Computed values

RhZr2Te6 in C2/m
functional: DFT (r2SCAN)
bulk modulus B0: 19 GPa

RuOsSi2 in P21
functional: DFT (r2SCAN)
bulk modulus B0: 225 GPa

monoclinic In2HfSe3 in #12
functional: r2SCAN+rVV10
bulk modulus B0: 40 GPa

hexagonal ordered GaSb0.25P0.75 in #186
functional: r2SCAN+rVV10
bulk modulus B0: 78 GPa

rhombohedral NaCaTa2N4 in #166
functional: DFT-PBEsol
bulk modulus B0: 167 GPa

trigonal Tl2Ca(CN2)2 in #164
functional: r2SCAN+rVV10
bulk modulus B0: 31 GPa

orthorhombic Ba4Al6O12(O2) in #36
functional: DFT (r2SCAN)
bulk modulus B0: 83 GPa

orthorhombic TmIrGa in #62
functional: DFT (r2SCAN)
bulk modulus B0: 141 GPa

monoclinic K8Sc9Zr18O18N18 in #8
functional: DFT (r2SCAN)
bulk modulus B0: 149 GPa

Sr7Sn10As12 in C2/m
functional: r2SCAN+rVV10
bulk modulus B0: 47 GPa

tetragonal BaMgIn in #129
functional: DFT (r2SCAN)
bulk modulus B0: 27 GPa

monoclinic BiCuMo3O12 in #14
functional: DFT (r2SCAN)
bulk modulus B0: 14 GPa

LiHf2ZrOs2Ir3Al2Si in Imm2
functional: DFT (r2SCAN)
bulk modulus B0: 209 GPa

K(HNO3)2(NO3) in P1
functional: r2SCAN+D3
bulk modulus B0: 16 GPa

orthorhombic LiReO4 in #63
functional: DFT (r2SCAN)
bulk modulus B0: 29 GPa

half-Heusler TaFeSb in F-43m
functional: DFT (r2SCAN)
bulk modulus B0: 190 GPa

orthorhombic NaLiTa4Te3 in #63
functional: DFT (r2SCAN)
bulk modulus B0: 40 GPa

trigonal Li3Hf9N11 in #164
functional: DFT (r2SCAN)
bulk modulus B0: 237 GPa

trigonal TaW2N3 in #152
functional: DFT (r2SCAN)
bulk modulus B0: 337 GPa

orthorhombic NiIn2 in #70
functional: DFT (r2SCAN)
bulk modulus B0: 95 GPa

orthorhombic Li4Ir3Al5 in #44
functional: DFT (r2SCAN)
bulk modulus B0: 125 GPa

trigonal NiTc2O8 in #165
functional: r2SCAN+U
bulk modulus B0: 16 GPa

hexagonal Ta2CN in #194
functional: DFT (r2SCAN)
bulk modulus B0: 341 GPa

cubic K2LiCrF6 in #225
functional: r2SCAN+U
bulk modulus B0: 56 GPa